Simulation summary

non-crystalline InGaZnO₄ formed by cooling at 270 kelvin per picosecond, H atom (neighbours In at 1.73 Å (which has 5 O); nearest O at 2.43 and 2.68 Å) at an O vacancy holding two H (charge 0; as two H on metals; the missing O was bonded to 1 In, 1 Ga and 2 Zn; nearest metals Ga at 1.9 Å, Zn at 2.1 Å, Zn at 3.1 Å, In at 3.3 Å and In at 3.4 Å); r2SCAN (remark: such values missed their lab check, which had only other elements; a learned potential made the glass; includes a lasting rearrangement of the glass); ²H quadrupolar coupling constant (C_Q): 0.062 MHz; η (EFG): 0.06